KCoSn3O8 (No. 8); PBE+U; formation energy per atom: -1.92 eV atom⁻¹
ScAgZr2O6 (No. 121); RPBE (remark: doubtful: it includes the strain energy of another functional's geometry); formation energy per atom: -2.56 eV atom⁻¹
MgSiN2 (P-6m2); MACE-MPA-0 (machine-learned potential); formation energy per atom: -0.54 eV atom⁻¹
In5AlP4As2 (Cm); PET-MAD-S 1.6 (machine-learned potential); formation energy per atom: -0.41 eV atom⁻¹
MgGeO2 (No. 8); r²SCAN (remark: doubtful: it includes the strain energy of another functional's geometry); formation energy per atom: -1.91 eV atom⁻¹
Cu3CrMn2O6 (No. 12); PBE+U; formation energy per atom: -1.60 eV atom⁻¹
Na6ZnSn2 (No. 12); revTPSS (remark: doubtful: it includes the strain energy of another functional's geometry); formation energy per atom: -0.17 eV atom⁻¹
calcite-type vanadium borate; PBE+U; formation energy per atom: -2.73 eV atom⁻¹
tantalum carbide (TaC) (No. 216); GGA-PBEsol; formation energy per atom: -0.06 eV atom⁻¹ [experimental value: TaC (rock-salt, Fm-3m): formation enthalpy -144.8 kJ/mol (298 K)]
ordered Na0.5Li0.5Si (No. 44); GGA-PBE; formation energy per atom: 0.26 eV atom⁻¹
RuTl2 (I41/amd); PET-OMat-S (machine-learned potential); formation energy per atom: 0.52 eV atom⁻¹
barium metaplumbate (BaPbO3) (No. 74), input structure in space group C2/m; r²SCAN (remark: doubtful: it includes the strain energy of another functional's geometry); formation energy per atom: -1.96 eV atom⁻¹
Mn6Cd2CN (No. 123); PET-OMat-S (machine-learned potential); formation energy per atom: -0.06 eV atom⁻¹
ordered ZrS1.5Te0.5 (No. 156); optB88-vdW (remark: doubtful: it includes the strain energy of another functional's geometry); formation energy per atom: -1.43 eV atom⁻¹
NiPd (No. 166); PET-OMat-S (machine-learned potential); formation energy per atom: 0.05 eV atom⁻¹
gallium niobate (GaNbO4) (No. 14); SevenNet-l3i5 (machine-learned potential); formation energy per atom: -2.04 eV atom⁻¹
ordered Na0.25Li1.75O (No. 8); GGA-PBEsol; formation energy per atom: -1.74 eV atom⁻¹
hafnium silicate (HfSiO4) (No. 119); r²SCAN (remark: doubtful: it includes the strain energy of another functional's geometry); formation energy per atom: -3.07 eV atom⁻¹ [experimental value: HfSiO4 (hafnon (zircon structure), I41/amd): formation enthalpy -2050.6 kJ/mol (298 K, drop solution calorimetry)]
HfZrSe2Te2 (No. 164); rev-vdW-DF2; formation energy per atom: -1.09 eV atom⁻¹
V3Ni2Si (No. 227); GGA-PBE; formation energy per atom: -0.30 eV atom⁻¹
ordered Na0.75Li0.25I (No. 215); DFT-LDA; formation energy per atom: -1.45 eV atom⁻¹
ordered Hg0.2Zn0.8S (No. 160); GGA-PBEsol; formation energy per atom: -0.66 eV atom⁻¹
ZrC2 (No. 141); MACE-MPA-0 (machine-learned potential) (remark: doubtful: it relaxed to a cell whose proportions differ from the given one's by over 8%); formation energy per atom: 1.72 eV atom⁻¹
InCuAl2O4 (No. 187); MACE-MPA-0 (machine-learned potential); formation energy per atom: -2.21 eV atom⁻¹